{"compound": "V3Te", "space_group": "Pm-3n", "method": "DFT (r2SCAN)", "middle principal plasma frequency normalised by the highest": 1, "flat-surface absorptance averaged over the solar spectrum [%]": 37, "visible light transmittance of a film 200 nm thick [%]": 0.00, "LSPR quality factor −ε′/ε″ (λ = 555 nm)": 0.17, "555 nm reflectivity [%]": 64, "reflectance contrast between polarisations at 555 nm [points]": 0}
{"compound": "Zr5GeSb3", "space_group": "P63/mcm", "method": "DFT (r2SCAN)", "middle principal plasma frequency normalised by the highest": 0.76, "flat-surface absorptance averaged over the solar spectrum [%]": 43, "visible light transmittance of a film 10 nm thick [%]": 29, "LSPR quality factor −ε′/ε″ (λ = 633 nm)": 0.13, "633 nm reflectivity [%]": 55, "reflectance contrast between polarisations at 633 nm [points]": 11}
{"compound": "PdTe5", "space_group": "P2/m", "method": "DFT (r2SCAN)", "middle principal plasma frequency normalised by the highest": 0.97, "flat-surface absorptance averaged over the solar spectrum [%]": 29, "visible light transmittance of a film 10 nm thick [%]": 22, "LSPR quality factor −ε′/ε″ (λ = 633 nm)": 0.71, "633 nm reflectivity [%]": 73, "reflectance contrast between polarisations at 633 nm [points]": 23}
{"compound": "Li2Cu2Si", "space_group": "R-3m", "method": "DFT (r2SCAN)", "middle principal plasma frequency normalised by the highest": 1, "flat-surface absorptance averaged over the solar spectrum [%]": 34, "visible light transmittance of a film 10 nm thick [%]": 51, "LSPR quality factor −ε′/ε″ (λ = 633 nm)": 0.89, "633 nm reflectivity [%]": 60, "reflectance contrast between polarisations at 633 nm [points]": 12}
{"compound": "Sc4SbS2", "space_group": "Cmcm", "method": "r2SCAN+rVV10", "middle principal plasma frequency normalised by the highest": 0.84, "flat-surface absorptance averaged over the solar spectrum [%]": 49, "visible light transmittance of a film 200 nm thick [%]": 0.00, "LSPR quality factor −ε′/ε″ (λ = 555 nm)": 0.11, "555 nm reflectivity [%]": 45, "reflectance contrast between polarisations at 555 nm [points]": 8}
{"compound": "CsAu2Sn2", "space_group": "C2/m", "method": "DFT (r2SCAN)", "middle principal plasma frequency normalised by the highest": 1, "flat-surface absorptance averaged over the solar spectrum [%]": 56, "visible light transmittance of a film 10 nm thick [%]": 32, "LSPR quality factor −ε′/ε″ (λ = 633 nm)": 0.00, "633 nm reflectivity [%]": 38, "reflectance contrast between polarisations at 633 nm [points]": 13}
{"compound": "L21 Co2MnAl", "method": "DFT (r2SCAN)", "middle principal plasma frequency normalised by the highest": 1, "flat-surface absorptance averaged over the solar spectrum [%]": 49, "visible light transmittance of a film 200 nm thick [%]": 0.00, "LSPR quality factor −ε′/ε″ (λ = 555 nm)": 0.00, "555 nm reflectivity [%]": 46, "reflectance contrast between polarisations at 555 nm [points]": 0}
{"compound": "TiMo3", "space_group": "Immm", "method": "DFT (r2SCAN)", "middle principal plasma frequency normalised by the highest": 0.95, "flat-surface absorptance averaged over the solar spectrum [%]": 33, "visible light transmittance of a film 10 nm thick [%]": 14, "LSPR quality factor −ε′/ε″ (λ = 633 nm)": 0.11, "633 nm reflectivity [%]": 63, "reflectance contrast between polarisations at 633 nm [points]": 4}
{"compound": "Li8Pb3", "space_group": "R-3m", "method": "r2SCAN+rVV10", "middle principal plasma frequency normalised by the highest": 1, "flat-surface absorptance averaged over the solar spectrum [%]": 47, "visible light transmittance of a film 10 nm thick [%]": 49, "LSPR quality factor −ε′/ε″ (λ = 633 nm)": 0.20, "633 nm reflectivity [%]": 42, "reflectance contrast between polarisations at 633 nm [points]": 29}
{"compound": "CaAu", "space_group": "Cmcm", "method": "r2SCAN+rVV10", "middle principal plasma frequency normalised by the highest": 0.74, "flat-surface absorptance averaged over the solar spectrum [%]": 39, "visible light transmittance of a film 10 nm thick [%]": 52, "LSPR quality factor −ε′/ε″ (λ = 1550 nm)": 0.65, "1550 nm reflectivity [%]": 77, "reflectance contrast between polarisations at 1550 nm [points]": 19}
{"compound": "Li2SrZn2Si2", "space_group": "R-3m", "method": "DFT (r2SCAN)", "middle principal plasma frequency normalised by the highest": 1, "flat-surface absorptance averaged over the solar spectrum [%]": 54, "visible light transmittance of a film 10 nm thick [%]": 21, "LSPR quality factor −ε′/ε″ (λ = 633 nm)": 0.00, "633 nm reflectivity [%]": 46, "reflectance contrast between polarisations at 633 nm [points]": 3}
{"compound": "ordered CdSnSb0.5As1.5", "space_group": "C2", "method": "r2SCAN+rVV10", "remark": "only rough, in a semimetal", "middle principal plasma frequency normalised by the highest": 0.80}
{"compound": "Y2AgAl3", "space_group": "Cm", "method": "DFT (r2SCAN)", "middle principal plasma frequency normalised by the highest": 0.88, "flat-surface absorptance averaged over the solar spectrum [%]": 44, "visible light transmittance of a film 10 nm thick [%]": 29, "LSPR quality factor −ε′/ε″ (λ = 633 nm)": 0.07, "633 nm reflectivity [%]": 53, "reflectance contrast between polarisations at 633 nm [points]": 12}
{"compound": "Hf4CO", "space_group": "R-3m", "method": "r2SCAN+rVV10", "middle principal plasma frequency normalised by the highest": 0.92, "flat-surface absorptance averaged over the solar spectrum [%]": 46, "visible light transmittance of a film 10 nm thick [%]": 31, "LSPR quality factor −ε′/ε″ (λ = 633 nm)": 0.05, "633 nm reflectivity [%]": 49, "reflectance contrast between polarisations at 633 nm [points]": 11}
{"compound": "Ti3MoGa2", "space_group": "P-3m1", "method": "DFT (r2SCAN)", "middle principal plasma frequency normalised by the highest": 0.86, "flat-surface absorptance averaged over the solar spectrum [%]": 44, "visible light transmittance of a film 10 nm thick [%]": 15, "LSPR quality factor −ε′/ε″ (λ = 633 nm)": 0.00, "633 nm reflectivity [%]": 57, "reflectance contrast between polarisations at 633 nm [points]": 6}
{"compound": "NbNi8", "space_group": "I4/mmm", "method": "r2SCAN+rVV10", "middle principal plasma frequency normalised by the highest": 0.94, "flat-surface absorptance averaged over the solar spectrum [%]": 33, "visible light transmittance of a film 10 nm thick [%]": 13, "LSPR quality factor −ε′/ε″ (λ = 1064 nm)": 0.00, "1064 nm reflectivity [%]": 66, "reflectance contrast between polarisations at 1064 nm [points]": 3}
{"compound": "TaNbW", "space_group": "Fmm2", "method": "DFT (r2SCAN)", "middle principal plasma frequency normalised by the highest": 0.89, "flat-surface absorptance averaged over the solar spectrum [%]": 34, "visible light transmittance of a film 200 nm thick [%]": 0.00, "LSPR quality factor −ε′/ε″ (λ = 555 nm)": 0.03, "555 nm reflectivity [%]": 54, "reflectance contrast between polarisations at 555 nm [points]": 2}
{"compound": "PaPt2Al", "space_group": "P63/mmc", "method": "DFT (r2SCAN)", "middle principal plasma frequency normalised by the highest": 0.82, "flat-surface absorptance averaged over the solar spectrum [%]": 50, "visible light transmittance of a film 200 nm thick [%]": 0.00, "LSPR quality factor −ε′/ε″ (λ = 555 nm)": 0.00, "555 nm reflectivity [%]": 44, "reflectance contrast between polarisations at 555 nm [points]": 1}
{"compound": "1T-PdSe2", "space_group": "P-3m1", "method": "DFT (r2SCAN)", "middle principal plasma frequency normalised by the highest": 1, "flat-surface absorptance averaged over the solar spectrum [%]": 29, "visible light transmittance of a film 10 nm thick [%]": 17, "LSPR quality factor −ε′/ε″ (λ = 633 nm)": 0.56, "633 nm reflectivity [%]": 72, "reflectance contrast between polarisations at 633 nm [points]": 7}
{"compound": "Mn3Sn2", "space_group": "Pnma", "method": "DFT (r2SCAN)", "middle principal plasma frequency normalised by the highest": 0.99, "flat-surface absorptance averaged over the solar spectrum [%]": 40, "visible light transmittance of a film 200 nm thick [%]": 0.00, "LSPR quality factor −ε′/ε″ (λ = 555 nm)": 0.30, "555 nm reflectivity [%]": 55, "reflectance contrast between polarisations at 555 nm [points]": 2}
{"compound": "TaSiAs", "space_group": "P4/nmm", "method": "DFT (r2SCAN)", "middle principal plasma frequency normalised by the highest": 0.87, "flat-surface absorptance averaged over the solar spectrum [%]": 52, "visible light transmittance of a film 200 nm thick [%]": 0.00, "LSPR quality factor −ε′/ε″ (λ = 555 nm)": 0.00, "555 nm reflectivity [%]": 48, "reflectance contrast between polarisations at 555 nm [points]": 3}
{"compound": "HfMoGe", "space_group": "Pnma", "method": "DFT (r2SCAN)", "middle principal plasma frequency normalised by the highest": 0.99, "flat-surface absorptance averaged over the solar spectrum [%]": 46, "visible light transmittance of a film 10 nm thick [%]": 20, "LSPR quality factor −ε′/ε″ (λ = 633 nm)": 0.00, "633 nm reflectivity [%]": 50, "reflectance contrast between polarisations at 633 nm [points]": 3}
{"compound": "Ca5Au3", "space_group": "I4/mcm", "method": "r2SCAN+rVV10", "middle principal plasma frequency normalised by the highest": 1, "flat-surface absorptance averaged over the solar spectrum [%]": 31, "visible light transmittance of a film 10 nm thick [%]": 43, "LSPR quality factor −ε′/ε″ (λ = 1550 nm)": 0.41, "1550 nm reflectivity [%]": 72, "reflectance contrast between polarisations at 1550 nm [points]": 5}
{"compound": "MnCoGa", "space_group": "I4mm", "method": "DFT (r2SCAN)", "middle principal plasma frequency normalised by the highest": 0.97, "flat-surface absorptance averaged over the solar spectrum [%]": 47, "visible light transmittance of a film 10 nm thick [%]": 26, "LSPR quality factor −ε′/ε″ (λ = 633 nm)": 0.00, "633 nm reflectivity [%]": 41, "reflectance contrast between polarisations at 633 nm [points]": 2}
{"compound": "SnTe2", "space_group": "P-3m1", "method": "DFT (r2SCAN)", "middle principal plasma frequency normalised by the highest": 0.84, "flat-surface absorptance averaged over the solar spectrum [%]": 25, "LSPR quality factor −ε′/ε″ (λ = 1550 nm)": 0.02, "1550 nm reflectivity [%]": 67, "reflectance contrast between polarisations at 1550 nm [points]": 7}
{"compound": "Hf2Zr2AuC3", "space_group": "P63/mmc", "method": "DFT (r2SCAN)", "middle principal plasma frequency normalised by the highest": 1, "flat-surface absorptance averaged over the solar spectrum [%]": 47, "visible light transmittance of a film 10 nm thick [%]": 36, "LSPR quality factor −ε′/ε″ (λ = 633 nm)": 0.16, "633 nm reflectivity [%]": 55, "reflectance contrast between polarisations at 633 nm [points]": 12}
{"compound": "ZrTi2N", "space_group": "Cmmm", "method": "DFT (r2SCAN)", "middle principal plasma frequency normalised by the highest": 0.88, "flat-surface absorptance averaged over the solar spectrum [%]": 43, "visible light transmittance of a film 10 nm thick [%]": 23, "LSPR quality factor −ε′/ε″ (λ = 633 nm)": 0.14, "633 nm reflectivity [%]": 60, "reflectance contrast between polarisations at 633 nm [points]": 6}
{"compound": "Ag2TeS2", "space_group": "C2/m", "method": "r2SCAN+rVV10", "middle principal plasma frequency normalised by the highest": 0.95, "flat-surface absorptance averaged over the solar spectrum [%]": 63, "visible light transmittance of a film 200 nm thick [%]": 0.00, "LSPR quality factor −ε′/ε″ (λ = 555 nm)": 0.00, "555 nm reflectivity [%]": 40, "reflectance contrast between polarisations at 555 nm [points]": 31}
{"compound": "lautite (CuAsS)", "space_group": "Pnma", "method": "r2SCAN+rVV10", "remark": "only rough, in a semimetal", "middle principal plasma frequency normalised by the highest": 0.55}
{"compound": "Fe2MnAl", "space_group": "I4/mmm", "method": "DFT (r2SCAN)", "middle principal plasma frequency normalised by the highest": 1, "flat-surface absorptance averaged over the solar spectrum [%]": 41, "visible light transmittance of a film 10 nm thick [%]": 21, "LSPR quality factor −ε′/ε″ (λ = 633 nm)": 0.11, "633 nm reflectivity [%]": 61, "reflectance contrast between polarisations at 633 nm [points]": 2}
{"compound": "ordered Hf0.75Ti0.25C", "space_group": "R-3m", "method": "DFT (r2SCAN)", "middle principal plasma frequency normalised by the highest": 0.98, "flat-surface absorptance averaged over the solar spectrum [%]": 51, "visible light transmittance of a film 10 nm thick [%]": 33, "LSPR quality factor −ε′/ε″ (λ = 633 nm)": 0.00, "633 nm reflectivity [%]": 45, "reflectance contrast between polarisations at 633 nm [points]": 0}
{"compound": "Zr5AlSn2", "space_group": "I4/mcm", "method": "DFT (r2SCAN)", "middle principal plasma frequency normalised by the highest": 0.60, "flat-surface absorptance averaged over the solar spectrum [%]": 47, "visible light transmittance of a film 10 nm thick [%]": 29, "LSPR quality factor −ε′/ε″ (λ = 633 nm)": 0.00, "633 nm reflectivity [%]": 46, "reflectance contrast between polarisations at 633 nm [points]": 5}